First-principles data

Task: estimate the PBEsol result for ordered CdS₀.₆₂₅Se₀.₁₂₅Te₀.₂₅ in Pmm2 (remark: doubtful).
Answer: hole mass (harmonic mean over directions) 0.186 m_e

Q: What does LDA give for Pd₂CuIn intermetallic in P3m1?
A: The density of states within about 0.4 eV of the Fermi level is 0.558 states/eV per atom.